| compound | symmetry | method | remark | mixing energy relative to Li and Ag in the Fm-3m structure [meV/atom] |
|---|---|---|---|---|
| tetragonal LiAg | No. 123 | PBE+D3(BJ) | doubtful: the cell and its end members may not have kept one structure | -243.2 |